First-principles data

Ir2O2F3 (C2/c), (001) surface, slab thickness = 13.6 Å / DFT-HSE06 / density of states N(E) averaged over approximately EF ± 0.2 eV: 0.218 states/eV per atom
MoPt2Cu (P4/mmm) / DFT-HSE06 / density of states N(E) averaged over approximately EF ± 0.2 eV: 0.399 states/eV per atom / average vF: 6.854 10⁵ m/s
elemental manganese (P6_3/mmc), (0001) surface, slab thickness = 9.9 Å / DFT-r2SCAN / density of states N(E) averaged over approximately EF ± 0.2 eV: 0.963 states/eV per atom
Y3RuNi2 (P4/mmm) / DFT (LDA) / density of states N(E) averaged over approximately EF ± 0.2 eV: 0.511 states/eV per atom
IrAg2Zn8 (Immm), (001) surface, slab thickness = 17.0 Å / DFT-PBEsol / density of states N(E) averaged over approximately EF ± 0.2 eV: 0.319 states/eV per atom
AsTe2, thin film exposing the (0001) face, around 11 Å in thickness / DFT (LDA) / density of states N(E) averaged over approximately EF ± 0.2 eV: 1.156 states/eV per atom
PtPd2Te6 (R-3), (10-11) surface, slab thickness = 11.3 Å / r2SCAN+SOC / density of states N(E) averaged over approximately EF ± 0.2 eV: 0.407 states/eV per atom
TaPt (P4/mmm), (101) surface, slab thickness = 4.6 Å / HSE12s (remark: doubtful) / density of states N(E) averaged over approximately EF ± 0.2 eV: 0.779 states/eV per atom
Sc2N (I41/amd), (001) surface, 4.7 Å film / DFT-PBEsol / density of states N(E) averaged over approximately EF ± 0.2 eV: 0.997 states/eV per atom
Co4PtAl5 (P4/mmm), (110) surface, 7.9 Å film / DFT-r2SCAN / density of states N(E) averaged over approximately EF ± 0.2 eV: 0.401 states/eV per atom / spin polarisation near the Fermi level: -28.42 % / maximum local spin moment: 1.260 μ_B
CaAg2GaS4 (I-42m), (100) surface, slab thickness = 10.2 Å / DFT (LDA) / density of states N(E) averaged over approximately EF ± 0.2 eV: 0.448 states/eV per atom
Zr2ZnIn (P4/mmm), (110) surface, slab thickness = 8.6 Å / DFT-PBEsol / density of states N(E) averaged over approximately EF ± 0.2 eV: 0.981 states/eV per atom
ZrGa2Al (I-4m2), (100) surface, slab thickness = 3.9 Å / r2SCAN+SOC (remark: doubtful) / density of states N(E) averaged over approximately EF ± 0.2 eV: 0.437 states/eV per atom
Co2PdSi2 (P4/mbm), (100) surface, slab thickness = 6.6 Å / PBEsol+SOC / density of states N(E) averaged over approximately EF ± 0.2 eV: 0.739 states/eV per atom / maximum local spin moment: 0.790 μ_B / maximum absolute m_orb over all atomic sites: 0.050 μ_B
ZrCo2Ni4 (I4/mmm), (101) surface, slab thickness = 7.3 Å / HISS / density of states N(E) averaged over approximately EF ± 0.2 eV: 0.342 states/eV per atom / spin polarisation near the Fermi level: -0.66 % / maximum local spin moment: 2.386 μ_B
Hf4TiC5 (I4/m) / rev-vdW-DF2 / density of states N(E) averaged over approximately EF ± 0.2 eV: 0.134 states/eV per atom